{"formula": "reactant complex of the gas-phase reaction Al(CH3CH(CH3)O)(CH3)2 + Si(OOH)(OSiH3)3 → Al(OOSi(OSiH3)3)(CH3CH(CH3)O)(CH3) + CH4", "case": "singlet; second reactant: a molecular model of a hydroperoxide; surface modeled: silica", "xc": "ωB97X-D3(BJ)", "entropy difference ΔS vs. free reactants (298 K, 1 bar) [J/(mol K)]": -248.0, "Al–O distance for the extra bond between the two reactants [angstrom]": 1.89, "MBO(Al–O) for the additional bond between reactants 1 and 2": 0.57, "O–Si distance for the extra bond between the two reactants [angstrom]": 1.90, "MBO(O–Si) for the additional bond between reactants 1 and 2": 0.59, "Hirshfeld fragment charge (first reactant) [e]": 0.02}
{"formula": "product complex of the gas-phase protolysis RuCp2 + CH3OH → Ru(CH3O)Cp + CpH", "case": "singlet spin state", "xc": "ωB97X-D3(BJ)", "entropy difference ΔS vs. free reactants (298 K, 1 bar) [J/(mol K)]": -157.1, "Hirshfeld fragment charge (first reactant) [e]": 0.29}
{"formula": "post-reaction complex in the gas-phase reaction of CH3CH2SH with Si(O)(OSiH3)3 to give CH3CHSH and Si(OH)(OSiH3)3", "case": "doublet; second reactant: a molecular model of a non-bridging oxygen, which is an Si-O radical; surface modeled: silica", "xc": "ωB97X-D3(BJ)", "entropy difference ΔS vs. free reactants (298 K, 1 bar) [J/(mol K)]": -188.0, "Hirshfeld fragment charge (first reactant) [e]": 0.28, "sum of atomic spin populations over the first reactant": 0.96}
{"formula": "reactant complex of the gas-phase abstraction Ru(EtCp)(dmpd) + CH3 → Ru(CH3C(CH2)CHC(CH2)CH2)(EtCp) + CH4", "case": "doublet; dmpd: 2,4-dimethylpentadienyl", "xc": "ωB97X-D3(BJ)", "entropy difference ΔS vs. free reactants (298 K, 1 bar) [J/(mol K)]": -137.8, "Ru–C distance for the extra bond between the two reactants [angstrom]": 2.10, "MBO(Ru–C) for the additional bond between reactants 1 and 2": 0.95, "Hirshfeld fragment charge (first reactant) [e]": 0.20, "sum of atomic spin populations over the first reactant": 0.92}
{"formula": "product adduct in the gas-phase ligand-exchange reaction of TaF5 with Al(C2H5)3 to give Ta(C2H5)F4 and Al(C2H5)2F", "case": "singlet spin state", "xc": "ωB97X-D3(BJ)", "entropy difference ΔS vs. free reactants (298 K, 1 bar) [J/(mol K)]": -182.6, "F–Al distance for the extra bond between the two reactants [angstrom]": 1.83, "MBO(F–Al) for the additional bond between reactants 1 and 2": 0.54, "Hirshfeld fragment charge (first reactant) [e]": -0.08}
{"formula": "the product complex of the gas-phase abstraction MoO2Br2 + SiCl3 → MoO2Br + SiBrCl3", "case": "doublet", "xc": "ωB97X-D3(BJ)", "entropy difference ΔS vs. free reactants (298 K, 1 bar) [J/(mol K)]": -156.7, "Hirshfeld fragment charge (first reactant) [e]": -0.25, "sum of atomic spin populations over the first reactant": 0.98}
{"formula": "pre-reactive complex in the gas-phase reaction of HfCl4 with SiH3OH to give Hf(OSiH3)Cl3 and HCl", "case": "singlet; second reactant: a molecular model of a lone silanol, in its smallest model; surface modeled: silica", "xc": "ωB97X-D3(BJ)", "entropy difference ΔS vs. free reactants (298 K, 1 bar) [J/(mol K)]": -144.7, "Hirshfeld fragment charge (first reactant) [e]": -0.18}
{"formula": "gas-phase adduct of ScBr3 with CH3OH preceding protonolysis to Sc(CH3O)Br2 and HBr", "case": "singlet spin state", "xc": "ωB97X-D3(BJ)", "entropy difference ΔS vs. free reactants (298 K, 1 bar) [J/(mol K)]": -138.5, "Hirshfeld fragment charge (first reactant) [e]": -0.31}
{"formula": "product adduct in the gas-phase ligand-exchange reaction of ScCl3 with SiH2I2 to give ScCl2I and SiH2ClI", "case": "singlet spin state", "xc": "ωB97X-D3(BJ)", "entropy difference ΔS vs. free reactants (298 K, 1 bar) [J/(mol K)]": -156.2, "Hirshfeld fragment charge (first reactant) [e]": -0.05}
{"formula": "pre-reactive complex of the abstraction RuOF4 + CH3 → RuOF3 + CH3F in the gas phase", "case": "total electron spin 1/2", "xc": "ωB97X-D3(BJ)", "entropy difference ΔS vs. free reactants (298 K, 1 bar) [J/(mol K)]": -100.6, "Ru–C distance for the extra bond between the two reactants [angstrom]": 2.86, "MBO(Ru–C) for the additional bond between reactants 1 and 2": 0.27, "Hirshfeld fragment charge (first reactant) [e]": -0.07, "sum of atomic spin populations over the first reactant": 0.16}
{"formula": "reactant complex (RC) for the ligand-exchange reaction MoOCl4 + AlH3 → MoH(O)Cl3 + AlH2Cl in the gas phase", "case": "singlet spin state", "xc": "ωB97X-D3(BJ)", "entropy difference ΔS vs. free reactants (298 K, 1 bar) [J/(mol K)]": -149.7, "Mo–Al distance for the extra bond between the two reactants [angstrom]": 2.79, "MBO(Mo–Al) for the additional bond between reactants 1 and 2": 0.27, "O–Al distance for the extra bond between the two reactants [angstrom]": 1.87, "MBO(O–Al) for the additional bond between reactants 1 and 2": 0.60, "Hirshfeld fragment charge (first reactant) [e]": -0.03}
{"formula": "the reactant complex of the gas-phase oxidative addition Ru(C6H6) + SiH2Cl2 → RuH(SiHCl2)(C6H6)", "case": "triplet", "xc": "ωB97X-D3(BJ) (ωB97X-V for some structures)", "entropy difference ΔS vs. free reactants (298 K, 1 bar) [J/(mol K)]": -124.6}
{"formula": "the reactant complex of the gas-phase reaction CH3C(O)OH + Si(OH)3(Si(OH)3) → SiH(OH)3 + Si(OH)3(OC(O)(CH3))", "case": "singlet; second reactant: a molecular model of an oxygen vacancy, which is an Si-Si bond; surface modeled: silica", "xc": "ωB97X-D3(BJ)", "entropy difference ΔS vs. free reactants (298 K, 1 bar) [J/(mol K)]": -173.0, "Hirshfeld fragment charge (first reactant) [e]": 0.04}
{"formula": "TiBr3···HBr complex in the exit channel of the gas-phase abstraction reaction between TiBr4 and atomic hydrogen", "case": "total electron spin 1/2", "xc": "ωB97X-D3(BJ)", "entropy difference ΔS vs. free reactants (298 K, 1 bar) [J/(mol K)]": -63.2, "Hirshfeld fragment charge (first reactant) [e]": -0.14, "sum of atomic spin populations over the first reactant": 0.99}
{"formula": "post-reactive complex in the gas-phase reaction of MoOF4 with HCl to give MoOClF3 and HF", "case": "singlet spin state", "xc": "ωB97X-D3(BJ)", "entropy difference ΔS vs. free reactants (298 K, 1 bar) [J/(mol K)]": -114.8, "Hirshfeld fragment charge (first reactant) [e]": -0.03}
{"formula": "reactant complex of the gas-phase reaction Al(CH3CH(CH3)O)(CH3)2 + Si(OH)3(Si(OH)3) → Al(Si(OH)3)(CH3)2 + Si(OH)3(OCH(CH3)2)", "case": "singlet; second reactant: a molecular model of an oxygen vacancy, which is an Si-Si bond; surface modeled: silica", "xc": "ωB97X-D3(BJ)", "entropy difference ΔS vs. free reactants (298 K, 1 bar) [J/(mol K)]": -214.7, "Al–O distance for the extra bond between the two reactants [angstrom]": 1.93, "MBO(Al–O) for the additional bond between reactants 1 and 2": 0.52, "Hirshfeld fragment charge (first reactant) [e]": -0.14}